Calculated properties

gas-phase protolysis Nb((CH3)3CN)(N(CH3)2)3 + (CH3)3CNH2 → Nb((CH3)3CNH)((CH3)3CN)(N(CH3)2)2 + HN(CH3)2 / ωB97X-D3(BJ) / reacting Nb-N bond length in reactant 1 2.00 angstrom / Mayer bond order of the reacting Nb-N bond in the first reactant 0.85 / Hirshfeld charge q_Nb in reactant 1 0.78 e / H–N interatomic distance for the bond undergoing reaction in the second reactant 1.02 angstrom / MBO of the reacting H–N bond in reactant 2 0.99
transition state of the gas-phase ligand exchange Nb(N(CH3)2)5 + Al(CH3)3 → Nb(N(CH3)2)4(CH3) + Al(N(CH3)2)(CH3)2, singlet pathway / ωB97X-D3(BJ) / bond-breaking Nb···N distance 2.34 angstrom / order of the breaking niobium-nitrogen bond from Mayer analysis 0.38 / bond-breaking Al···C distance 2.31 angstrom / order of the breaking aluminum-carbon bond from Mayer analysis 0.44 / length of the developing niobium–carbon bond 2.38 angstrom / Mayer bond order (MBO) of the Nb–C bond being formed 0.78